r²SCAN+rVV10 predicts that the TaB (010)/Au (100) interface has a work of separation of 3.97 J/m², a shortest distance across of 2.64 Å and a contact potential of -0.931 eV.